Computed values

Formula  Space group  Method  Result
LaYGa<sub>2</sub>O<sub>6</sub>  No. 26  r²SCAN  Ga 4s orbital occupancy per atom 0.5; centre of gravity of the occupied Ga 4s states with respect to the top of the valence band -5.70 eV; Ga 4p orbital occupancy per atom 0.7; centre of gravity of the occupied Ga 4p states with respect to the top of the valence band -3.43 eV; O 2p orbital occupancy per atom 4.9; centre of gravity of the occupied O 2p states with respect to the top of the valence band -1.84 eV
Y3Zn2In9  Immm  r²SCAN  ε″ (interband, 3 eV) 17; ε″ (interband, 5 eV) 4.5
Ti2WGe2  P4/mbm  r²SCAN  shear modulus of elasticity 88.2 GPa; E-modulus 227 GPa; Poisson ratio (ν) 0.29; crystal density 9.12 g/cm^3; bulk modulus B 174 GPa; A^U 1.3
La<sub>2</sub>NiPdC  No. 123  r²SCAN  mean atomic volume 20.5 Å3/atom